Calculated properties

Within RPBE//rev-vdW-DF2, the reaction Ru(CH2CHCHCH2)(PhEt)* → Ru(CH2CHCHCH2)* + PhEt* on Ru(10-15) precovered with 5.9 NH per nm² (1.69 nm² cell, PhEt: ethylbenzene) (remark: the layer rearranges into a higher form than its reference, and a lower one may exist; the barrier may be far too high, as the path may not begin at the reactant's lowest pose; the search may have missed a lower arrangement of the layer; the reactant is unbound in this method, so this means little) is found to have a forward activation barrier from the adsorbed reactant of 0.61 eV.
the reaction H2* → 2 H* on Al-terminated RuAl(100) precovered with 20.5 H per nm² (1.07 nm² cell) was studied in rev-vdW-DF2 (remark: this method missed its lab check on clean surfaces' barriers), where its forward activation barrier from the adsorbed reactant equals 1.28 eV, its Ea of the reverse step, with the products adsorbed apart as the reference equals 1.08 eV, its ETS − E(gas-phase reactant) equals 0.91 eV and its TS energy shift, covered minus clean surface, gas-referenced equals 0.10 eV.
the dissociation of adsorbed SiH3N(CH3)2 into adsorbed SiH2N(CH3)2 and H on the Cl-covered, Si-terminated CoSi2(111) surface (9.0 Cl nm⁻²) (A = 1.12 nm²) was studied in optB88-vdW//rev-vdW-DF2 (remark: the same calculation in rev-vdW-DF2 missed its lab check on clean surfaces' barriers; the surface itself rearranges; the layer rearranges into a higher form than its reference, and a lower one may exist; may include a further rebuilding of the surface), where its forward activation barrier from the adsorbed reactant equals 1.08 eV and its ETS − E(gas-phase reactant) equals 0.53 eV.
Within optB88-vdW//rev-vdW-DF2, AlH2(a) → AlH(a) + H(a) on the Al-terminated (100) face of NiAl (remark: the same calculation in rev-vdW-DF2 missed its lab check) is found to have a forward activation barrier from the adsorbed reactant of 0.31 eV.
Within optB88-vdW//rev-vdW-DF2, the reaction Ti(N(CH3)2)3(Cp)* → Ti(N(CH3)2)3* + (Cp)* on Si-terminated C54-TiSi2(111) precovered with 8.8 Cl per nm² (A = 1.82 nm²) (remark: the same calculation in rev-vdW-DF2 missed its lab check on clean surfaces' barriers; the surface itself rearranges; the layer rearranges into a lower form than its reference; an adsorbed state may be short-lived; counts from the reactant's rearranged layer; may include a further rebuilding of the surface; a lower path may have been missed) is found to have a forward activation barrier from the adsorbed reactant of 1.62 eV.
Within optB88-vdW//rev-vdW-DF2, the reaction Rh(MeCp)(chd)* → Rh(cyclo[C(CH2)CHCHCHCH])(chd)* + H* on Rh(111) precovered with 1.3 (MeCp) per nm² (1.57 nm² cell, chd: 1,3-cyclohexadiene) (remark: the same calculation in rev-vdW-DF2 missed its lab check on clean surfaces' barriers) is found to have a forward activation barrier from the adsorbed reactant of 0.54 eV and a TS energy shift, covered minus clean surface, gas-referenced of 0.33 eV.
the reaction ZrF4* → ZrF3* + F* on Al-terminated D023-ZrAl3(110) was studied in optB88-vdW//rev-vdW-DF2 (remark: the same calculation in rev-vdW-DF2 missed its lab check), where its forward activation barrier from the adsorbed reactant equals 1.09 eV and its ETS − E(gas-phase reactant) equals -1.18 eV.
the reaction AlHCl* → AlCl* + H* on Al-terminated Ni2Al3(10-11) was studied in r2SCAN+rVV10//rev-vdW-DF2 (remark: the same calculation in rev-vdW-DF2 missed its lab check), where its forward activation barrier from the adsorbed reactant equals 0.38 eV.
the reaction Al(N(CH3)2)2(acac)* → Al(N(CH3)2)2* + acac* on Al/Cu-terminated θ-CuAl2(101) (acac: acetylacetonate) was studied in rev-vdW-DF2 (remark: this method missed its lab check; the surface itself rearranges), where its forward activation barrier from the adsorbed reactant equals 0.80 eV and its ETS − E(gas-phase reactant) equals -1.35 eV.
Within RPBE//rev-vdW-DF2, MoO2Cl2* dissociation to MoOCl2* + O* on the (112) face of Si-terminated tetragonal MoSi2 carrying 4.0 N(CH3)2 per nm² (A = 1.24 nm²) (remark: the surface itself rearranges; it may split as it lands) is found to have a forward activation barrier from the adsorbed reactant of 0.28 eV.
C6H6* → cyclo[CCHCHCHCHCH]* + H* on the Ir(100) surface was studied in RPBE//rev-vdW-DF2, where its forward activation barrier from the adsorbed reactant equals 1.41 eV and its ETS − E(gas-phase reactant) equals -0.01 eV.
Within optB88-vdW//rev-vdW-DF2, the surface reaction SiH3N(CH3)2* → SiH2N(CH3)2* + H* on NiSi (111), Ni/Si-terminated, carrying 1.9 Cp per nm² beforehand (A = 1.54 nm²) (remark: the same calculation in rev-vdW-DF2 missed its lab check on clean surfaces' barriers; an adsorbed state may be short-lived; the saddle has no imaginary mode on a rigid slab; the saddle is mainly another motion than the bond's breaking) is found to have a forward activation barrier from the adsorbed reactant of 0.15 eV.
the reaction CHNH2* → NH2* + CH* on Al/Cu-terminated η2-CuAl(001) (axes b < c < a) was studied in RPBE//rev-vdW-DF2, where its forward activation barrier from the adsorbed reactant equals 1.00 eV.
Within rev-vdW-DF2, the reaction MoCp(CO)(NO)* → Mo(CO)(NO)* + (Cp)* on Mo(111) (remark: this method missed its lab check; DFT didn't follow the whole path) is found to have a forward activation barrier from the adsorbed reactant of 1.20 eV.
Within rev-vdW-DF2, Al(CH3)3* → Al(CH3)2* + CH3* on Al3Ta(110) with Al termination and a CH3O precoverage of 8.6 per nm² (A = 1.4 nm²) (remark: this method missed its lab check on clean surfaces' barriers; an adsorbed state may be short-lived; the layer has a lower arrangement that the search missed; the saddle has no imaginary mode on a rigid slab; the surface itself rearranges; the layer rearranges into a higher form than its reference, and a lower one may exist; getting through the layer probably has a higher barrier) is found to have a forward activation barrier from the adsorbed reactant of 2.06 eV.
Within r2SCAN+rVV10//rev-vdW-DF2, the reaction Sc(Me-amd)Cp2* → Sc(CH3NC(CH3)NCH2)Cp2* + H* on Al/Sc-terminated Al3Sc(111) precovered with 2.0 Me-amd per nm² (2.03 nm² cell, Me-amd: N,N'-dimethylacetamidinate) (remark: the same calculation in rev-vdW-DF2 missed its lab check on clean surfaces' barriers) is found to have a forward activation barrier from the adsorbed reactant of 1.46 eV and an ETS − E(gas-phase reactant) of 0.56 eV.
the reaction SiH4* → SiH3* + H* on Ru/Si-terminated CsCl-type RuSi(110) precovered with 8.2 Cl per nm² (A = 0.97 nm²) was studied in r2SCAN+rVV10//rev-vdW-DF2 (remark: the same calculation in rev-vdW-DF2 missed its lab check on clean surfaces' barriers; the surface itself rearranges; the layer has a lower arrangement that the search missed; the layer rearranges into a higher form than its reference, and a lower one may exist; the search may have missed a lower arrangement of the layer), where its forward activation barrier from the adsorbed reactant equals 0.39 eV.
the formation of Mo(PF3)* and NH2* from Mo(NH2)(PF3)* on the Mo/N-terminated (001) facet of β-phase Mo2N was studied in RPBE//rev-vdW-DF2 (remark: only an estimate, as no saddle converged; the top lies below the separated reactants or products), where its forward activation barrier from the adsorbed reactant equals 0.39 eV.
the cyclo[CCCHCHCH](a) → CHCHCHCC(a) step on a HfN(100) slab with mixed Hf–N termination was studied in r2SCAN+rVV10//rev-vdW-DF2 (remark: the same calculation in rev-vdW-DF2 missed its lab check; the saddle has no imaginary mode on a rigid slab; the barrier may be too low, as DFT didn't follow the whole path), where its forward activation barrier from the adsorbed reactant equals 1.28 eV.
chlorine transfer to the surface (SiH2Cl2* → SiH2Cl* + Cl*) on Si-terminated TaSi2(10-12) with an initial Si adatom density of 11.8 nm⁻² (A = 1.53 nm²) was studied in RPBE//rev-vdW-DF2 (remark: the reactant is unbound in this method, so this means little), where its forward activation barrier from the adsorbed reactant equals 0.84 eV.
the reaction WO2Cl2* → WOCl2* + O* on Si-terminated tetragonal WSi2(112) precovered with 5.6 I per nm² (1.24 nm² cell) was studied in r2SCAN+rVV10//rev-vdW-DF2 (remark: the same calculation in rev-vdW-DF2 missed its lab check on clean surfaces' barriers; the surface itself rearranges; the layer rearranges into a lower form than its reference; an adsorbed state may be short-lived; counts from the reactant's rearranged layer; the top may be too high, as its layer is in a higher form than the reactant's; may include a further rebuilding of the surface), where its forward activation barrier from the adsorbed reactant equals 0.79 eV.